Simulation summary

crystal  symmetry  method  result
LiTl2MoCl6  R-3m  r2SCAN+U+rVV10  effective mass of electrons 2.10 m₀
Na3WN3  Cc  DFT (r2SCAN)  single-crystal elastic constant C44 32.5 GPa; single-crystal elastic constant C55 30.3 GPa; single-crystal elastic constant C66 37.1 GPa; single-crystal elastic constant C15 -7.6 GPa; single-crystal elastic constant C25 2.8 GPa; single-crystal elastic constant C35 2.3 GPa
ordered Sr0.5Ca0.5Sn3  P-6m2  DFT (r2SCAN)  Bader volume averaged over Sr sites 19.8 Å3; Bader volume averaged over Ca sites 15.8 Å3; Bader volume averaged over Sn sites 32.1 Å3
MgSb2O4  P42/mbc  r2SCAN shifted to the HSE06 gap  direct-transition absorption onset at α = 1 × 10⁴ cm⁻¹ 3.67 eV; calculated optical absorption onset relative to E_g 0.25 eV; direct-transition absorption onset at α = 10 × 10⁴ cm⁻¹ 4.43 eV; linear absorption coefficient (direct transitions, 589 nm) 0.00 per μm; theoretical maximum power conversion efficiency of a 0.5 μm thick solar cell from direct absorption 0.7 %